Computed values

| crystal | symmetry | functional | remark | mixing energy relative to SiO2 and GeO2 in the C2/c structure [meV per atom] |
|---|---|---|---|---|
| SiGe7O16 | P1 | HSE | doubtful: it includes the strain energy of another functional's geometry | 2.781 |